1. SrAgTeF in No. 129: DFT (r2SCAN) volume 22.8 Å³/atom
2. Ba2P2Se6 (barium hexaselenohypodiphosphate) in No. 14: derived from diffusion Monte Carlo on cohesion (with LDA's fixed nodes) and from the RPA on formation and cohesion (on r2SCAN's orbitals) shortfall of the RPA's cohesive energy 0.16 eV per atom
3. TiO(SO4)·H2O in No. 19: hybrid DFT (HSE06) calculated band gap 4.24 eV
4. elpasolite Rb2NaScF6: G0W0 with spin-orbit coupling calculated band gap 11.59 eV
5. defect chalcopyrite mercury thiogallate, (100) face: r2SCAN+rVV10 surface energy 0.62 J/m2
6. P4Se5 in No. 33, (001) face: r2SCAN+D4 surface energy 0.11 J/m2
7. CaV2O6 (calcium metavanadate) in No. 12: DFT (r2SCAN) density 3.10 g/cm³, energy above competing phases -11 meV/atom, cohesive energy 5.98 eV/atom
8. Sc4SbTe3 in No. 139: r2SCAN+rVV10 shear modulus 37 GPa, Young's modulus 94 GPa
9. β-silver metavanadate in No. 8: DFT (r2SCAN) density 5.51 g/cm³, energy above competing phases -11 meV/atom, cohesive energy 5.07 eV/atom [experiment: AgVO3 (orthorhombic): density = 5200 kg/m³]
10. ZnBeTe2 in No. 122: G0W0@r2SCAN, before the exciton calculated band gap by G0W0, before the exciton 3.16 eV
11. KBaMn4P4 in No. 65: DFT (r2SCAN) bulk modulus 45 GPa
12. Rb2LiRuH6 in No. 164: DFT (r2SCAN) formation energy -0.30 eV/atom